Simulation summary

bare, unpassivated (001) surface of the monoclinic polymorph of HfO2, surface O atom (bonded to H and 2 Hf; 0.2 Å above the adsorbate-free surface's top heavy atom) beside reacted H2O (split into OH (on Hf) and H (on O)), surface coverage 0.95 nm⁻² / PBEsol ΔSCF on r2SCAN+rVV10 geometries (remark: its lab check passed, but had no case like this; the surface is metastable, as it has a lower form; other products may be lower) / O 1s XPS binding energy referred to the vacuum level of the surface before adsorption and calibrated to a single measured peak: 537.76 eV / E_B(O 1s) − E_B(substrate O 1s): 1.58 eV
non-crystalline SiO2 carrying 4.1 OH per nm² of surface, O atom (in C4H10OSi; bonded to C and Si; accepting an H bond from O) of the adsorbed product of the step O-H* + O-Si(nPr)(OMe)2* → (O)2Si(nPr)(OMe)* + MeOH (earlier: Si(nPr)(OMe)3 binds at O-H and loses OMe as MeOH), surface coverage 0.69 nm⁻² / PBEsol ΔSCF on r2SCAN+rVV10 geometries (remark: its lab check passed, but had no case like this; one small patch, and a learned potential made the glass; the surface is metastable, as it has a lower form; the product may have lower forms) / O 1s XPS binding energy referred to the vacuum level of the surface before adsorption and calibrated to a single measured peak: 538.53 eV / E_B(O 1s) − E_B(substrate O 1s): 0.37 eV